Q: What does r²SCAN give for La2Pd2Sn (space group P4/mbm)?
A: The density of states N(E) averaged over approximately E_F ± 0.2 eV is 0.529 states/eV per atom.

Q: What does WC give for TiNi2Si3 (space group R3m) (at 3 GPa)?
A: The density of states N(E) averaged over approximately E_F ± 0.2 eV is 0.264 states/eV per atom.

Task: estimate the GGA-PBEsol result for LaAlSi2 (space group P-3m1).
Answer: density of states N(E) averaged over approximately E_F ± 0.2 eV 0.315 states/eV per atom

Q: What does r²SCAN give for Fe3Cu2 (space group R-3m) (remark: not the ground state)?
A: The density of states N(E) averaged over approximately E_F ± 0.2 eV is 0.691 states/eV per atom, the electron spin polarization in an energy window around E_F is -60.34 % and the largest single-site spin moment (m_max) is 2.876 μ_B.

Q: What does DFT-LDA give for SiSe2 (space group P63/mmc) (remark: doubtful)?
A: The density of states N(E) averaged over approximately E_F ± 0.2 eV is 0.438 states/eV per atom.

Task: estimate the TASK result for Cu2ZnPbS4 (space group P-42m).
Answer: density of states N(E) averaged over approximately E_F ± 0.2 eV 0.244 states/eV per atom

Q: What does HSE give for a free-standing 2D crystal of NbMoS4?
A: The density of states N(E) averaged over approximately E_F ± 0.2 eV is 0.301 states/eV per atom.

Task: estimate the r²SCAN result for Y2WMoGe2C (space group Cm) (uniaxial [001] strain of +3%) (remark: doubtful: the average over energy may be far from the value at the Fermi level itself, and can even change the other way).
Answer: density of states N(E) averaged over approximately E_F ± 0.2 eV 0.255 states/eV per atom

Task: estimate the mBEEF result for Zr6WPd (space group I4/mmm).
Answer: density of states N(E) averaged over approximately E_F ± 0.2 eV 1.117 states/eV per atom

Q: What does SOGGA give for Ti3MoSi4 (space group Pmmm) ((001) in-plane biaxial strain of +3%)?
A: The density of states N(E) averaged over approximately E_F ± 0.2 eV is 0.617 states/eV per atom, the E_strained − E_unstrained is 13.39 meV atom⁻¹ and the mean in-plane stress (negative in compression) is 5.234 GPa.

Task: estimate the GGA-PBEsol result for PdPt4Ni3 (space group I4/mmm) (+1.5% (110) biaxial strain, out-of-plane dimension fixed).
Answer: density of states N(E) averaged over approximately E_F ± 0.2 eV 1.529 states/eV per atom, electron spin polarization in an energy window around E_F -38.42 %, largest single-site spin moment (m_max) 0.786 μ_B, E_strained − E_unstrained 9.741 meV atom⁻¹ and mean in-plane stress (negative in compression) 7.574 GPa

Q: What does DFT-LDA give for orthorhombic NiGe (space group Pnma) (-1.5% uniaxial strain along [001])?
A: The density of states N(E) averaged over approximately E_F ± 0.2 eV is 0.278 states/eV per atom.

Task: estimate the HSE result for HgGeSe (space group P3m1).
Answer: density of states N(E) averaged over approximately E_F ± 0.2 eV 0.112 states/eV per atom

Task: estimate the GGA-PBEsol result for UNi4Zn (space group F-43m) ((001) in-plane biaxial strain of +0.8%).
Answer: density of states N(E) averaged over approximately E_F ± 0.2 eV 0.981 states/eV per atom, E_strained − E_unstrained 1.156 meV atom⁻¹ and mean in-plane stress (negative in compression) 1.855 GPa

Q: What does DFT-LDA give for Pd7PbP2 (space group I4/mmm) (remark: doubtful)?
A: The density of states N(E) averaged over approximately E_F ± 0.2 eV is 0.435 states/eV per atom.

Task: estimate the HSE06+D3(BJ) result for Si2C3 (space group Imma) (keeping the Ge2C3 lattice).
Answer: density of states N(E) averaged over approximately E_F ± 0.2 eV 0.196 states/eV per atom

Task: estimate the r²SCAN result for NbRu2Al3 (space group P4/mmm) (under +1.12% shear between [001] and [100]).
Answer: density of states N(E) averaged over approximately E_F ± 0.2 eV 0.666 states/eV per atom, E_strained − E_unstrained 0.697 meV atom⁻¹ and shear stress σ_s 1.394 GPa

Task: estimate the DFT-LDA result for CoNiCu6 (space group Cmmm).
Answer: density of states N(E) averaged over approximately E_F ± 0.2 eV 0.627 states/eV per atom, electron spin polarization in an energy window around E_F -31.29 % and largest single-site spin moment (m_max) 1.456 μ_B

Task: estimate the SCAN result for V2Pt3 (space group Immm).
Answer: density of states N(E) averaged over approximately E_F ± 0.2 eV 0.773 states/eV per atom

Q: What does r2SCAN+rVV10 give for TaSe2 (space group R3m) (at p = 6 GPa)?
A: The density of states N(E) averaged over approximately E_F ± 0.2 eV is 0.732 states/eV per atom and the average electron speed at the Fermi level is 3.028 10⁵ m/s.

Task: estimate the mBEEF result for Ti6CO2 (space group P-31m).
Answer: density of states N(E) averaged over approximately E_F ± 0.2 eV 0.747 states/eV per atom

Task: estimate the DFT-LDA result for ZrNbMn2Ge2 (space group P4mm).
Answer: density of states N(E) averaged over approximately E_F ± 0.2 eV 0.647 states/eV per atom, electron spin polarization in an energy window around E_F -0.31 % and largest single-site spin moment (m_max) 1.989 μ_B

Task: estimate the HSE result for BaAg2GeSi (space group I4mm).
Answer: density of states N(E) averaged over approximately E_F ± 0.2 eV 0.310 states/eV per atom

Task: estimate the r2SCAN+rVV10 result for HfPo (space group P63/mmc).
Answer: density of states N(E) averaged over approximately E_F ± 0.2 eV 0.302 states/eV per atom and average electron speed at the Fermi level 2.403 10⁵ m/s

Task: estimate the MS-PBEl result for Pd2Pt2Al (space group I4/mmm) (uniaxial [100] strain of +2%).
Answer: density of states N(E) averaged over approximately E_F ± 0.2 eV 1.000 states/eV per atom

Task: estimate the GGA-PBEsol result for NbRu4Al3 (space group Cmmm) ((100) in-plane biaxial strain of +0.8%).
Answer: density of states N(E) averaged over approximately E_F ± 0.2 eV 0.485 states/eV per atom, E_strained − E_unstrained 2.373 meV atom⁻¹ and mean in-plane stress (negative in compression) 3.376 GPa

Task: estimate the LAK result for FeNi5As (space group P4/mmm) (at 7.5 GPa).
Answer: density of states N(E) averaged over approximately E_F ± 0.2 eV 0.463 states/eV per atom, electron spin polarization in an energy window around E_F -34.45 % and largest single-site spin moment (m_max) 3.383 μ_B

Q: What does r²SCAN give for Sr5Pt4 (space group C2/m)?
A: The density of states N(E) averaged over approximately E_F ± 0.2 eV is 0.354 states/eV per atom.

Task: estimate the DFT-LDA result for RuSe4 (space group C2/m).
Answer: density of states N(E) averaged over approximately E_F ± 0.2 eV 0.330 states/eV per atom

Task: estimate the r²SCAN result for MnNi3Co (space group I4mm).
Answer: density of states N(E) averaged over approximately E_F ± 0.2 eV 0.642 states/eV per atom, electron spin polarization in an energy window around E_F -55.74 % and largest single-site spin moment (m_max) 3.732 μ_B

Task: estimate the mTASK result for La2Au3AlSn4 (space group P-4m2).
Answer: density of states N(E) averaged over approximately E_F ± 0.2 eV 0.218 states/eV per atom

Task: estimate the HSE result for ZrTiIr6 (space group Fm-3m).
Answer: density of states N(E) averaged over approximately E_F ± 0.2 eV 0.495 states/eV per atom